Calculations on HF/hydroxylated m-HfO<sub>2</sub>(-111), OH density 2.3 nm⁻² terminal and 2.3 nm⁻² bridging (coverage 0.76 per nm², reacted: split into F (on Hf) and H (on O), 1 F-H bond opened) with ωB97M-V//r2SCAN+rVV10 (remark: not checked against measurements; other products may be lower) yield an adsorption energy of the reacted state relative to the gas-phase molecule (negative if exothermic) of -1.82 eV.
With r2SCAN+rVV10, we obtain for the reaction P-O + H2O → P-OH + H-O of one molecule with one P-O bond in glassy phosphosilicate network of composition Si<sub>32</sub>P<sub>4</sub>O<sub>74</sub> with 0.125 P atoms per Si (representative scissile bond of 1.59 Å, attacked P center 4-fold coordinated by O, departing O 2-fold by P with a bond angle of 133°) (remark: this method missed its lab check on reaction energies; the glass is a bond-switching model) a Gibbs free energy of reaction at 25 °C with each gas at 1 bar of 0.36 eV, a Gibbs free energy of reaction at 400 °C with each gas at 1 bar of 0.98 eV and a Gibbs free energy of reaction at 900 °C with each gas at 1 bar of 1.77 eV.
Calculations on an O atom (bonded to 1 In and 2 Zn at 1.90 to 2.05 Å) in InGaZnO<sub>4</sub> (amorphous, low density, 5.24 g/cm³) (defect-free, melt-quenched sample 2) with LAK on r2SCAN geometries (remark: such values missed their lab check; a learned potential made the glass; the sign means little, as η is near 1) yield a C_Q(¹⁷O) of -4.58 MHz.
Calculations on asymmetric Σ3 (11 11 -1)/(115) tilt boundary about [1-10] in face-centred cubic rhodium with r²SCAN (remark: not checked against measurements) yield an ideal work of separation referenced to relaxed pristine surfaces of 4.38 J/m2 and a perfect-crystal cleavage energy for the planes of the boundary of 5.33 J/m2.
Calculations on interstitial O near the interface of amorphous Al2O3 on amorphous InGaZnO4 (0.5 Å into the amorphous InGaZnO4 from interface 1, bonded to 1 O at charge +2, bonded to 2 Ga + 1 Zn at charge -2) with TASK (remark: one site in one model; includes a wider rearrangement of the stack; the defect moves or rebonds away from this site; the same calculation in HSE06 missed its lab check) yield an effective correlation energy U (negative for negative-U behavior), charge state 0 of -0.18 eV.
With ωB97M-V//ωB97X-D3(BJ), we obtain for the gas-phase dissociative ionization e⁻ + GeCl2(SMe2) → GeCl2⁺ + Me2S + 2 e⁻ (remark: not checked against measurements) a thermodynamic threshold (T = 0 K) of 10.91 eV.
Calculations on Cd on Zr's site in ZrO2 (Pca21) with r2SCAN with HSE06 band edges (remark: a charge may not be stable; the host's gap may be too narrow; the carriers probably lie mostly on the host's atoms) yield a (0/-) thermodynamic transition level above the valence band edge of 1.03 eV, a (0/-) thermodynamic transition level below the conduction band edge of 4.46 eV, a (-/2-) thermodynamic transition level above the valence band edge of 1.11 eV and a (-/2-) thermodynamic transition level below the conduction band edge of 4.39 eV.
Calculations on the polar Pca2₁ phase of ZrO<sub>2</sub> with 6.25 cat.% Nd and compensating vacancies on 1.56% of O sites (zero pressure, single Zr<sub>30</sub>Nd<sub>2</sub>O<sub>63</sub> SQS realization, uniform (no nucleation or domain walls) switching through the tetragonal phase) with LDA (remark: not checked against measurements) yield an energy barrier for polarization reversal of 35.9 meV per formula unit, a ΔE(reversed − initial), same dopant site occupancy of 26.5 meV per formula unit and a P<sub>s</sub> along c (ΔP/2) of 48.4 μC/cm2.